Computed values

Crystal  Space group  Case  Theory  Remark  Result
WRu3  P63/mmc  (0001) surface, 8.6 Å film  DFT (PBEsol)  -  DOS within ~0.2 eV of E_F 1.022 states/eV per atom
orthorhombic ZrNiGe2 (100)  #31  5.9 Å thin film  DFT (PBEsol)  -  DOS within ~0.2 eV of E_F 0.572 states/eV per atom
GdYGe2  Amm2  -  LDA+U  -  DOS within ~0.2 eV of E_F 0.531 states/eV per atom; mean Fermi speed 4.384 10⁵ m/s; spin polarisation in the vicinity of the Fermi level -3.19 %; maximum atom-resolved spin moment 6.950 μB
B27 TiSi (010)  -  3.6 Å thin film  DFT-LDA  -  DOS within ~0.2 eV of E_F 0.907 states/eV per atom
4H-Au (0001)  -  4.8 Å thin film  DFT (PBEsol)  doubtful  DOS within ~0.2 eV of E_F 0.309 states/eV per atom
HfTe2  P-3m1  sheet, 2 layers  PBE+D3(BJ)  -  DOS within ~0.2 eV of E_F 0.271 states/eV per atom
NiAl  -  (110) film, about 8 Å thick  PW91  -  DOS within ~0.2 eV of E_F 0.523 states/eV per atom
tetragonal MgIn  #123  -  DFT (PBEsol)  -  DOS within ~0.2 eV of E_F 0.393 states/eV per atom; mean Fermi speed 12.95 10⁵ m/s
hexagonal Ni2Ge (10-10)  #194  13.8 Å thin film  DFT-LDA  -  DOS within ~0.2 eV of E_F 0.672 states/eV per atom
TiSi2-type TiGe2 (010)  -  10.8 Å thin film  DFT (PBEsol)  -  DOS within ~0.2 eV of E_F 0.537 states/eV per atom
trigonal HfTaNbC3 (11-20)  #156  6.4 Å thin film  DFT (PBEsol)  -  DOS within ~0.2 eV of E_F 0.409 states/eV per atom
monoclinic Pd2Ni3 (001)  #12  16.4 Å thin film  DFT (PBEsol)  -  DOS within ~0.2 eV of E_F 1.671 states/eV per atom; spin polarisation in the vicinity of the Fermi level -80.68 %; maximum atom-resolved spin moment 0.881 μB
LaNi2Si2  -  (100)-cut slab, with a thickness of about 8 Å, orientation given in the ordered crystal's own axes  RPBE  doubtful  DOS within ~0.2 eV of E_F 0.699 states/eV per atom
B2 MgAu  Pm-3m  (110) surface, 11.5 Å film  DFT (PBEsol)  doubtful  DOS within ~0.2 eV of E_F 0.274 states/eV per atom
B2 FeRh (110)  -  8.4 Å thin film  DFT (PBEsol)  doubtful  DOS within ~0.2 eV of E_F 0.807 states/eV per atom
rutile-type RhO2 (100)  -  11.2 Å thin film  DFT (PBE)  -  DOS within ~0.2 eV of E_F 0.852 states/eV per atom
MgAl2  -  (0001)-cut slab, ~7 Å slab cut parallel to the {111} planes of the cubic parent structure  DFT (PBEsol)  doubtful  DOS within ~0.2 eV of E_F 0.604 states/eV per atom
rhombohedral NiFe (10-10)  #166  4.4 Å thin film  DFT (PBE)  -  DOS within ~0.2 eV of E_F 1.184 states/eV per atom; spin polarisation in the vicinity of the Fermi level -71.61 %; maximum atom-resolved spin moment 2.895 μB
MoTiC2  P-6m2  -  RPBE  -  DOS within ~0.2 eV of E_F 0.399 states/eV per atom; mean Fermi speed 5.730 10⁵ m/s
TaGe2  P6222  (0001) surface, 4.5 Å film  DFT (PBE)  -  DOS within ~0.2 eV of E_F 0.625 states/eV per atom
hcp Co (0001)  #194  14.1 Å thin film  DFT-LDA  -  DOS within ~0.2 eV of E_F 0.949 states/eV per atom; spin polarisation in the vicinity of the Fermi level -62.72 %; maximum atom-resolved spin moment 1.655 μB
NaAlGe  P4/nmm  -  r2SCAN meta-GGA  -  DOS within ~0.2 eV of E_F 0.087 states/eV per atom
orthorhombic Hf4ZrN5  #71  -  DFT (PBE)  -  DOS within ~0.2 eV of E_F 0.299 states/eV per atom
InTe  -  (110)-cut slab, approximately 11 Å thick  DFT (PBE)  doubtful  DOS within ~0.2 eV of E_F 0.498 states/eV per atom
orthorhombic PtPdSi2  #26  -  DFT (PBEsol)  -  DOS within ~0.2 eV of E_F 0.249 states/eV per atom
Ti2CN  R-3m  (11-20) surface, 6.0 Å film  DFT (PBEsol)  -  DOS within ~0.2 eV of E_F 0.558 states/eV per atom
tetragonal Ta2VC3  #139  -  DFT (PBEsol)  -  DOS within ~0.2 eV of E_F 0.392 states/eV per atom
TiTaNbC3  P3m1  (11-20) surface, 7.7 Å film  DFT (PBE)  -  DOS within ~0.2 eV of E_F 0.367 states/eV per atom
hexagonal RuPt (11-20)  #187  6.8 Å thin film  DFT-LDA  -  DOS within ~0.2 eV of E_F 1.531 states/eV per atom
alpha-LaC2  -  -  DFT-LDA  -  DOS within ~0.2 eV of E_F 0.292 states/eV per atom; mean Fermi speed 8.605 10⁵ m/s
orthorhombic TiMoSi2 (100)  #31  3.9 Å thin film  r2SCAN meta-GGA  -  DOS within ~0.2 eV of E_F 0.728 states/eV per atom
tetragonal Li2AuNiO4 (100)  #119  8.6 Å thin film  r2SCAN meta-GGA  doubtful  DOS within ~0.2 eV of E_F 0.269 states/eV per atom